Calculated properties

PBEsol ΔSCF on r2SCAN+rVV10 geometries gives a surface Zn atom (bonded to 4 O; 1.3 Å below the adsorbate-free surface's top heavy atom; one of 2 alike) beside the adsorbed product of the step O-H* + AlCl3 → O-AlCl2* + HCl on hydroxyl-terminated wurtzite ZnO(0001) with bridging OH at a surface density of 5.6 nm⁻² (coverage 0.92 × 10¹⁴ cm⁻²) (remark: its lab check passed, but had no case like this; the slab has an unscreened polarization field; the slab's own field lowers the top's lines by roughly 0.2 eV against the substrate's; the product may have lower forms) a Zn 2p3/2 BE shift from the substrate signal of 0.34 eV.